DFT results

DFT (r2SCAN) predicts that spinel CdIn$_{2}$O$_{4}$ (space group Fd$\bar{3}$m) (+2% biaxial (110) strain at constant perpendicular cell length) has a total (electronic + ionic) dielectric constant of 11.

DFT (PBEsol) predicts that NaNCO (space group R$\bar{3}$) (at the lattice parameters of AgNCO) has a total (electronic + ionic) dielectric constant of 4.

DFT (PBEsol) gives NaLaRuH$_{6}$ (space group F$\bar{4}$3m) ([001]–[110] shear strain: +4.5%) a total (electronic + ionic) dielectric constant of 12.

DFT (r2SCAN) predicts that Al2Te3 (space group Cc) (at 2 GPa) has a total (electronic + ionic) dielectric constant of 10.

DFT (r2SCAN) predicts that SrSnO$_{3}$ (space group Imma) ([001]–[100] shear strain: +6.75%) has a total (electronic + ionic) dielectric constant of 17. In experiments on unstrained SrSnO3 (Pnma), the static permittivity is 12 (ceramic).

r2SCAN+D3(BJ) gives Cs$_{2}$HfCl$_{2}$I$_{4}$ (space group C2/m) a total (electronic + ionic) dielectric constant of 8.

DFT (r2SCAN) gives ZnInGaS4 (space group I-4) a total (electronic + ionic) dielectric constant of 9.

DFT (LDA) predicts that rock-salt CaO has a total (electronic + ionic) dielectric constant of 15. As measured, it has a static permittivity of 12.2 (single crystal, 298 K).

DFT (PBEsol) predicts that Tl2ZrF6 (space group P-3m1) (at 7.5 GPa) has a total (electronic + ionic) dielectric constant of 16.

DFT (PBEsol) predicts that FrLiHgS$_{2}$ (space group I$\bar{4}$m2) ([110]–[001] shear strain: +0.75%) (remark: doubtful) has a total (electronic + ionic) dielectric constant of 14.

DFT (PBEsol) predicts that FrInO2 (space group I-42d) (-1% uniaxial strain along [100]) has a total (electronic + ionic) dielectric constant of 13.

r2SCAN+D4 gives CsLi$_{2}$BiBr$_{6}$ (space group R$\bar{3}$) ((10$\bar{1}$0) plane strained biaxially by +1%) a total (electronic + ionic) dielectric constant of 9.

DFT (PBEsol) predicts that Lu3ScS3O4 (space group Amm2) has a total (electronic + ionic) dielectric constant of 21.

DFT (PBEsol) gives Ga$_{2}$Al$_{3}$P$_{3}$As$_{2}$ (space group R3m) ((0001) plane strained biaxially by +0.5%) (remark: doubtful) a total (electronic + ionic) dielectric constant of 12.

r2SCAN+D4 predicts that zinc-blende ZnS (space group F$\bar{4}$3m) (under uniaxial strain of +2% in the [001] direction) has a total (electronic + ionic) dielectric constant of 8. Experiment gives unstrained ZnS (cubic, F-43m) a static permittivity of 8.4.

DFT (PBEsol) gives w-BN (space group P63mc) a total (electronic + ionic) dielectric constant of 7. As measured, BN (cubic) has a static permittivity of 7.1 (polycrystal, 298 K, hot-pressed compact of crystallites, infrared reflectivity oscillator analysis).